Computed values

Calculations on SrPdBr6 in R-3m, rhombohedral with GLLB-SC yield a harmonic mean of the directional hole effective masses of 2.527 m0. Calculations on CuBSSe in Cc, monoclinic (-0.8% biaxial strain in the (100) plane) with PBEsol yield a cell volume per atom of 15 Å³ per atom.